Calculated properties

- ScIrAl (Pnma): r2SCAN net spin moment 0.00 Bohr magnetons per atom
- B2 IrY: revTPSS net spin moment 0.00 Bohr magnetons per atom